According to HSE, Cu2Fe3Sb(PO4)6 in P1 has a sizes of the largest moments within atomic spheres (Fe) of 4.06 μB and a sizes of the largest moments within atomic spheres (Cu) of 0.81 μB. At the HSE level, lithium copper iron oxide (Li3Cu2FeO6) in C2/m shows a sizes of the largest moments within atomic spheres (Fe) of 4.03 μB, a sizes of the largest moments within atomic spheres (Cu) of 1.07 μB and a sizes of the largest moments within atomic spheres (O) of 0.47 μB.